With DFT (r2SCAN), we obtain for orthorhombic Ga1 H2 Rb1 [Pnma] a theoretical density of 3.28 g/cm³ and an E<sub>coh</sub> per atom of 2.37 eV atom⁻¹.